{"compound": "tetragonal ULi3O4", "space_group": "I4/mmm, No. 139", "method": "PBEsol+U+SOC", "calculated band gap [eV]": 2.80}
{"compound": "zinc-blende CdSe", "space_group": "F-43m, No. 216", "system": "+2.25% uniaxial strain along [111], other dimensions held", "method": "WC", "calculated band gap [eV]": 0.31, "lab value": "unstrained CdSe (sphalerite, F-43m): band gap 1.7 eV (300 K, direct)"}
{"compound": "tetragonal VNaCs2ClF5", "space_group": "I4mm, No. 107", "system": "spins alternating (001) planes", "method": "DFT-HSE06", "calculated band gap [eV]": 3.65}
{"compound": "WSe2", "space_group": "P-6m2", "system": "+3% biaxial strain in the (0001) plane, other dimensions held", "method": "DD-RSH-CAM", "calculated band gap [eV]": 1.39, "lab value": "unstrained WSe2 (P63/mmc): band gap 1.2 eV (indirect)"}
{"compound": "monoclinic Hf3Si3N8", "space_group": "C2, No. 5", "system": "-0.5% biaxial strain in the (001) plane", "method": "HSE06@PBE", "calculated band gap [eV]": 3.00}
{"compound": "orthorhombic Pb3Sn2Si3", "space_group": "Amm2, No. 38", "system": "+0.75% biaxial strain in the (001) plane", "method": "DFT-HSE06", "calculated band gap [eV]": 0.00}
{"compound": "Ti3Fe3CN5", "space_group": "P3m1", "method": "HSE12s", "calculated band gap [eV]": 0.00}
{"compound": "Ba6Zn2GaIn3", "space_group": "Immm", "method": "DFT-HSE06", "calculated band gap [eV]": 0.00}
{"compound": "tetragonal MoSiC2", "space_group": "P-4m2, No. 115", "system": "at 2.5 GPa", "method": "AM05", "calculated band gap [eV]": 0.00}
{"compound": "rhombohedral Mo4Ta3", "space_group": "R3m, No. 160", "method": "DFT (LDA)", "calculated band gap [eV]": 0.00}
{"compound": "tetragonal NiIr8", "space_group": "I4/mmm, No. 139", "system": "+0.75% uniaxial strain along [100]", "method": "DFT-HSE06", "calculated band gap [eV]": 0.00}
{"compound": "stannite-type CdCu2SiTe4", "system": "-4.5% biaxial strain in the (100) plane", "method": "SOGGA11-X", "calculated band gap [eV]": 2.76}
{"compound": "CsCl-type RuTi", "system": "-1.5% uniaxial strain along [111]", "method": "PBEsol+DMFT", "calculated band gap [eV]": 0.00, "lab value": "unstrained RuTi (B2, Pm-3m): band gap 0 eV (a metal, no gap)"}
{"compound": "hexagonal Sc3BN4", "space_group": "P-6m2, No. 187", "method": "DFT-HSE06", "calculated band gap [eV]": 1.15}
{"compound": "tetragonal GaAgSe2", "space_group": "P4_2/m, No. 84", "system": "on the lattice of AgAlSe2", "method": "WC", "calculated band gap [eV]": 2.32, "lab value": "unstrained GaAgSe2 (I-42d): band gap 1.8 eV"}
{"compound": "A15 RuCr3", "method": "DFT-r2SCAN", "calculated band gap [eV]": 0.00, "lab value": "band gap 0 eV (Cr3Si type, a metal, no gap)"}